Simulation summary

Formula, Symmetry, Functional, Result
YIrAl4, Pmma, r2SCAN, "ε″ (interband, 0.5 eV) 17; ε″ (interband, 0.75 eV) 20; ε″ (interband, 1 eV) 23; ε″ (interband, 1.25 eV) 26; ε″ (interband, 1.5 eV) 33; ε″ (interband, 2 eV) 32"
NbAg4Zn5, P4/mmm, r2SCAN, spectral position of the reflectivity minimum 610 nm; dip reflectance 59 %
CsLiOsCl6, P312, HSE06, calculated band gap 1.5 eV
ScPd4Cu, C2/m, r2SCAN, σ_abs/V for a small spherical nanoparticle in water at λ = 400–700 nm 14 μm²/μm³; σ_abs/V for a small spherical nanoparticle in water at λ = 700–1350 nm 5.2 μm²/μm³
B1 rubidium fluoride, -, r2SCAN, conduction-band effective mass 0.49 m_e
RaPb2S3, Immm, r2SCAN+rVV10, main component V_zz of the EFG tensor at Ra -18.2 ×10²¹ V/m²; EFG asymmetry parameter η at the Ra site 0.95; main component V_zz of the EFG tensor at Pb 9.55 ×10²¹ V/m²; EFG asymmetry parameter η at the Pb site 0.06
La3Ag4P4O2, I4/mmm, r2SCAN, color coordinate L* 67; CIE 1976 a* coordinate 2; CIELAB yellow-blue coordinate b* -9; C* 9
C34H20CaO8, P-1, r2SCAN with spin–orbit coupling, spin splitting ΔE_VB 0.00 meV; valence-band spin-splitting strength α_v 0.00 eV Å; spin splitting Δ_CB 0.00 meV; conduction-band spin-splitting coefficient α 0.00 eV Å